DFT results

A substitutional thallium dopant in Si (charge 0, spin 1/2, about C3v symmetry) was studied in r2SCAN on HSE06 geometries (remark: probably depends on the cell's size), where its net spin on all the Si atoms equals 0.93 electrons and its net spin on all the Tl atoms equals 0.07 electrons.